Simulation summary

CdZnIn4Se4S4 (F-43m); r2SCAN+rVV10; ρ: 5.40 g/cm³; energy of cohesion: 3.39 eV atom⁻¹
Cu2MgTiO4 (Pmn21); r²SCAN; ρ: 4.61 g/cm³; E_hull (compound itself excluded from the hull): 193 meV per atom; energy of cohesion: 5.22 eV atom⁻¹
ScPdB3 (Cmcm); r²SCAN; ρ: 6.11 g/cm³; E_hull (compound itself excluded from the hull): 12 meV per atom; energy of cohesion: 5.94 eV atom⁻¹; D(EF): 0.12 per eV per atom
Ba2RhZn (P63/mmc); r2SCAN+rVV10; ρ: 5.25 g/cm³; E_hull (compound itself excluded from the hull): -32 meV per atom; energy of cohesion: 3.31 eV atom⁻¹; D(EF): 0.76 per eV per atom
Ag2WO4 (Pnnm); r²SCAN; ρ: 8.12 g/cm³; E_hull (compound itself excluded from the hull): -7 meV per atom; energy of cohesion: 4.99 eV atom⁻¹ [measured: Ag2WO4 (high-temperature, Pnn2): density 7.88 g/cm³]
SrRh3O6 (C2/m); r²SCAN; ρ: 5.92 g/cm³; E_hull (compound itself excluded from the hull): 9 meV per atom; energy of cohesion: 4.93 eV atom⁻¹; D(EF): 0.34 per eV per atom
Cd5Mn2O8 (Immm); r2SCAN+U; ρ: 6.84 g/cm³; E_hull (compound itself excluded from the hull): 57 meV per atom
Ni5As4Te2 (P-3m1); r²SCAN; ρ: 7.43 g/cm³; E_hull (compound itself excluded from the hull): 13 meV per atom; energy of cohesion: 3.84 eV atom⁻¹; D(EF): 0.58 per eV per atom